With DFT-HSE06, we obtain for a •As≡Ga3 dangling bond with an added Cl, near the interface of HfO2 on GaAs(110) (1.1 Å into GaAs from interface 2, the lower-side (110) GaAs–HfO2 interface) (remark: one site in one model; a lower structure may be missing; the passivant doesn't stay bonded at the defect; the defect moves or rebonds away from this site; its depth differs with its charge; this method missed its lab check) a transition level above valence band of GaAs (-1/-2) of 0.45 eV.